We ran r²SCAN on RuCrTa<sub>6</sub> (I4/mmm, tetragonal) and found that its average volume of tantalum atoms by Bader partitioning is 16.7 Å³, its average volume of chromium atoms by Bader partitioning is 13.2 Å³ and its average volume of ruthenium atoms by Bader partitioning is 19.6 Å³. When IrRuNb<sub>6</sub> (Pm-3, cubic) is calculated with r²SCAN, the average volume of niobium atoms by Bader partitioning is 15.1 Å³, the average volume of ruthenium atoms by Bader partitioning is 21.6 Å³ and the average volume of iridium atoms by Bader partitioning is 23.8 Å³.